First-principles data

We ran r²SCAN on trigonal AgErTe₂(11-20) (P3m1) and found that its surface energy per unit area is 0.44 J/m2. We ran r²SCAN on triclinic Bi₃CoNb₁₂O₃₆(10-2) (P1) (remark: perhaps lowered by a distortion) and found that its surface energy per unit area is 0.77 J/m2.